Simulation summary

| compound | space group | functional | formation energy per atom [eV atom⁻¹] |
|---|---|---|---|
| Cd4Al6PoO12 | I-43m | DFT (r2SCAN) | -2.53 |
| CoSnO3 | R-3 | r²SCAN+U | -1.65 |
| SrLa2YS4 | P2/m | DFT (r2SCAN) | -2.35 |
| Pd3PtAu2 | P4/mmm | DFT (r2SCAN) | -0.07 |
| CaAuF4 | I4/mcm | DFT (r2SCAN) | -2.62 |
| C19H13ClN2O2 | P-1 | r²SCAN+rVV10 | -0.07 |
| Mg2Pd3Zn6 | P-1 | DFT (r2SCAN) | -0.40 |
| Y8NTe3S3 | R-3m | r²SCAN+rVV10 | -1.73 |
| Ag3GeSe2S2 | C2 | DFT (r2SCAN) | -0.21 |
| Pd3SnO6 | Cmmm | DFT (r2SCAN) | -0.82 |
| Sc2CoB6 | Pbam | DFT (r2SCAN) | -0.75 |
| CuNiF5 | Immm | r²SCAN+U | -1.81 |
| Cs3UNp2Se6 | C2/m | r²SCAN+rVV10 | -1.75 |
| CoPt5Cu4 | P4/mmm | DFT (r2SCAN) | -0.16 |
| YAuTe2 | Cm | r²SCAN+rVV10 | -1.03 |
| C15H18N4 | P-1 | r²SCAN+rVV10 | -0.05 |
| Hf2FeAl3 | P63/mmc | DFT (r2SCAN) | -0.47 |
| Hf3Sn | P63/mmc | DFT (r2SCAN) | -0.25 |
| Sc6Rh5Sn | Immm | DFT (r2SCAN) | -0.93 |
| Tl3CrBr6 | P21/c | r²SCAN+U+rVV10 | -0.95 |
| FeNbS5 | P21/m | r²SCAN+rVV10 | -0.72 |
| YC | C2/m | r²SCAN+rVV10 | -0.37 |
| LiNi6O6F | I4/mmm | r²SCAN+U | -1.48 |
| Tb2Nb3Ge4 | Pnma | DFT (r2SCAN) | -0.83 |
| SrPd2SnP | P4/nmm | DFT (r2SCAN) | -0.81 |
| Y2RuIrGe2 | Pmc21 | DFT (r2SCAN) | -0.90 |
| Ni9Cu2Ga | P4/mmm | DFT (r2SCAN) | -0.05 |
| Sr3In2O5Br2 | I4/mmm | r²SCAN+rVV10 | -2.43 |
| YbAu3Al7 | R-3c | DFT (r2SCAN) | -0.52 |
| LaPdSb | P63mc | r²SCAN+rVV10 | -1.26 |
| Sc5BeAl4 | P4/mmm | DFT (r2SCAN) | -0.40 |
| Ba7Ca2Mn3V2O20 | R-3m | r²SCAN+U | -2.88 |